Calculated properties

## alpha-quartz SiO2 (P3221), Zr–K complex (Zr_Si–K_i), charge 0, spin 1/2, about C1 symmetry, nucleus: O with 2 Si at 1.62 Å, 3.31 Å from the atom with the most spin
hybrid DFT (HSE06) results
remark: this charge is never the stable one
net p-electron spin within the atom's projector augmented-wave sphere: 0.003 electrons

## rock salt MgO, Ti–vacancy complex (Ti_Mg–V_Mg), charge +2, spin 1, about C2v symmetry, nucleus: O with 5 Mg at 2.04 to 2.07 Å, 3.03 Å from the atom with the most spin, mean of 2 alike
hybrid DFT (HSE06) results
remark: HSE06, which gave the structure, may spread the hole too far
net p-electron spin within the atom's projector augmented-wave sphere: 0.107 electrons

## ordered Hf0.5Zr0.5O2 (Pc), Cr-on-Hf substitution, polar orthorhombic phase, Hf and Zr in alternate (001) planes, charge -2, spin 2, about C1 symmetry, nucleus: O with 2 Zr at 1.95 to 2.05 Å and 1 Cr at 2.28 Å, 2.28 Å from the atom with the most spin
hybrid DFT (HSE06) results
net p-electron spin within the atom's projector augmented-wave sphere: 0.016 electrons

## α-Al2O3, C–vacancy complex (C_Al–V_Al), charge +2, spin 2, about C1 symmetry, nucleus: O with 3 Al at 1.87 to 1.94 Å, 9.35 Å from the atom with the most spin, mean of 2 alike
hybrid DFT (HSE06) results
remark: the ground state is unsure
net p-electron spin within the atom's projector augmented-wave sphere: 0.636 electrons

## m-HfO2, In–Y complex (In_Hf–Y_Hf), charge -1, spin 1/2, about C1 symmetry, nucleus: O with 2 Hf at 2.10 to 2.13 Å and 1 In at 2.50 Å, with the most spin
hybrid DFT (HSE06) results
remark: this charge is never the stable one
net p-electron spin within the atom's projector augmented-wave sphere: 0.646 electrons

## BN (F-43m), Ti-on-B substitution, charge 0, spin 1/2, about D2d symmetry, nucleus: N with 3 B at 1.52 to 1.53 Å and 1 Ti at 1.85 Å, 1.85 Å from the atom with the most spin, mean of 4 alike
hybrid DFT (HSE06) results
net p-electron spin within the atom's projector augmented-wave sphere: -0.007 electrons

## monoclinic ZrO2, Co-on-Zr substitution, charge +2, spin 5/2, about C1 symmetry, nucleus: O with 1 Co at 2.18 Å and 2 Zr at 2.25 to 2.30 Å, 2.18 Å from the atom with the most spin
hybrid DFT (HSE06) results
remark: a lower, rearranged state exists; the ground state is unsure
net p-electron spin within the atom's projector augmented-wave sphere: 0.785 electrons

## β-Ga2O3 (C2/m), Ti-on-Ga substitution, charge 0, spin 1/2, on the Ga site with 6 O at a mean 2.00 Å, about Cs symmetry, nucleus: O with 2 Ga at 1.84 Å and 1 Ti at 1.96 Å, 1.96 Å from the atom with the most spin
hybrid DFT (HSE06) results
net p-electron spin within the atom's projector augmented-wave sphere: -0.009 electrons